[r²SCAN+U] SrCrO3 [C222_1]: maximum atomic magnetic moment μ_max = 1.59 Bohr magnetons, net magnetization = 0.00 T, energy change from FM to the most stable non-FM ordering = -21.6 meV per magnetic atom; vs measured: SrCrO3 (tetragonal perovskite, P4/mmm): ordered moment = 0.8 μB (for Cr, minority tetragonal phase)
[r2SCAN] Fe5ZnN2 [Cmmm] (remark: the magnetic order is undecided): maximum atomic magnetic moment μ_max = 2.45 Bohr magnetons, net magnetization = 1.59 T, Fermi-level spin polarization magnitude = 41 %, energy change from FM to the most stable non-FM ordering = 2 meV per magnetic atom
[r2SCAN] WMn5Al2 [P4/mmm]: maximum atomic magnetic moment μ_max = 3.80 Bohr magnetons, net magnetization = 0.00 T, Fermi-level spin polarization magnitude = 0.00 %, energy change from FM to the most stable non-FM ordering = -117 meV per magnetic atom
[PBEsol] VFeAu [P4/nmm] (remark: the magnetic order is undecided): maximum atomic magnetic moment μ_max = 1.49 Bohr magnetons, net magnetization = 0.19 T, Fermi-level spin polarization magnitude = 47 %
[r2SCAN] Lu2Fe3Si4 [Cmcm] (remark: the magnetic order is undecided): maximum atomic magnetic moment μ_max = 2.57 Bohr magnetons, net magnetization = 0.00 T, Fermi-level spin polarization magnitude = 0.00 %, energy change from FM to the most stable non-FM ordering = -2 meV per magnetic atom
[r²SCAN+U] Mn2FeRuO6 [Ibca]: maximum atomic magnetic moment μ_max = 3.90 Bohr magnetons, net magnetization = 0.22 T, Fermi-level spin polarization magnitude = 100 %, energy change from FM to the most stable non-FM ordering = -26 meV per magnetic atom
[r²SCAN+rVV10] AlCO4 [P-1] (remark: the magnetic order is undecided): maximum atomic magnetic moment μ_max = 0.56 Bohr magnetons, net magnetization = 0.09 T, energy change from FM to the most stable non-FM ordering = 0.0 meV per magnetic atom
[r2SCAN] TiPtCu2 [I4/mmm]: maximum atomic magnetic moment μ_max = 0.46 Bohr magnetons, net magnetization = 0.00 T, Fermi-level spin polarization magnitude = 0.00 %, energy change from FM to the most stable non-FM ordering = -5 meV per magnetic atom
[r2SCAN] Fe2Co3Al [Cmmm]: maximum atomic magnetic moment μ_max = 3.02 Bohr magnetons, net magnetization = 1.70 T, Fermi-level spin polarization magnitude = 97 %, energy change from FM to the most stable non-FM ordering = 178 meV per magnetic atom
[r²SCAN+rVV10] MnSc2HfSe6 [C2/m]: maximum atomic magnetic moment μ_max = 4.40 Bohr magnetons, net magnetization = 0.00 T, energy change from FM to the most stable non-FM ordering = -10 meV per magnetic atom
[r2SCAN] YFeScCrN4 [C2/m]: maximum atomic magnetic moment μ_max = 3.28 Bohr magnetons, net magnetization = 0.00 T, energy change from FM to the most stable non-FM ordering = -128 meV per magnetic atom
[r²SCAN+U] CuTcO3 [Cc]: maximum atomic magnetic moment μ_max = 1.49 Bohr magnetons, net magnetization = 0.00 T